Computed values

zinc at a Σ5 coincidence-site-lattice symmetric tilt boundary in fcc Rh, (210) plane and [001] tilt axis, GB solute coverage = 1.24 atoms nm⁻² | DFT-PBEsol (remark: the same calculation in r2SCAN missed its lab check) | strongest-binding-site segregation energy, relative to the most stable site in bulk Rh (negative if bound): -0.32 eV
diffusive transport of hydrogen along the Rh(111)/TiN(111) coincidence interface (TiN terminated by N), 16:13 coincidence cell, rotation angle 13.9°, TiN strained by -0.4% and -0.4% | RPBE (remark: the same calculation in r2SCAN missed its lab check; an idealized interface) | segregation energy referenced to the solute's lowest-energy site in bulk Rh (negative values favor segregation): -0.04 eV